Computed values

barium manganese zinc phosphide (BaMnZnP2) (I-4m2)
functional: DFT (r2SCAN)
highest hole effective mass in any crystal direction: 0.77 mₑ
energy separation to the next band at the valence band maximum: 1.13 eV
closest approach in energy of the next band to the lowest conduction band in the vicinity of the CBM: 0.02 eV
smallest energy separation to the next band among states near the valence band maximum: 0.96 eV

MoCrP2 (P-6m2)
functional: DFT (r2SCAN)
volume: 14.1 A^3/atom

Li3Br2Cl (Cmc2_1)
functional: r2SCAN+rVV10
formation energy: -1.85 eV per atom

RhAsS (Pmn2_1)
functional: r2SCAN+rVV10
principal component of the electric field gradient at the arsenic nucleus: 24.28 10²¹ V/m²
As quadrupolar asymmetry parameter ηQ: 0.10
nuclear quadrupole resonance frequency of arsenic-75: 91.46 MHz
nuclear quadrupole coupling constant (NQCC) of ⁷⁵As: 182.61 MHz

Li2SrGeO4 (lithium strontium germanate) (Pmn2_1)
functional: DFT (r2SCAN)
K0: 85 GPa

SrV2O6 (strontium metavanadate) (C2/m), gap: HSE06
functional: the Bethe-Salpeter equation (on r2SCAN's bands, from HSE06's gap)
optical gap (first bright exciton, based on the HSE06 fundamental gap): 2.85 eV

PbBiO2F (P222_1)
functional: DFT (PBEsol)
calculated band gap Eg: 1.91 eV

Y4SnGe3O14 (R-3m)
functional: DFT (r2SCAN)
volume: 11.5 A^3/atom

Ba2ZnWO6 (barium zinc tungstate) (Fm-3m)
functional: DFT (r2SCAN)
total (electronic + ionic) dielectric constant: 32.0
experiment: static permittivity 29.1 (ceramic, at 6.8 GHz, sintered at 1330 C)

lithium terbium chromium oxide (LiTbCr2O8) (P-4n2)
functional: DD-r2SCANH
remark: 4f levels left out
Eg^dir − Eg (DD-r2SCANH): 0.10 eV

potassium nickel selenide (K2NiSe2) (Immm)
functional: r2SCAN+rVV10
volume: 25.0 A^3/atom

K3PdH3 (P4/mmm)
functional: DD-r2SCANH with spin-orbit coupling
calculated band gap Eg: 2.23 eV

intermetallic K2Ba2Pt (P-3m1), wavelength: 633, thickness: 10
functional: DFT (r2SCAN)
b*: 26
C*: 26
integrated solar absorptance A_sol of an optically flat surface: 47 %
daylight transmission through a film of thickness 10 nm: 73 %
energy width of the hyperbolic regime: 0.00 eV

LiCa2GeN3 (C2/c)
functional: DFT (r2SCAN)
ρ: 3.60 g/cm³
cohesive energy (E_coh): 4.26 eV per atom

intermetallic SrAu4Tl (F-43m)
functional: DFT (r2SCAN)
magnetization M: 0.00 Bohr magnetons per atom

magnesium rhodium hydride (MgRhH) (I4/mmm)
functional: r2SCAN+rVV10
ρ: 6.52 g/cm³
formation energy ΔEcp relative to the most competing phases: -44 meV atom⁻¹
cohesive energy (E_coh): 3.78 eV per atom
density of states at the Fermi energy: 0.21 per eV per atom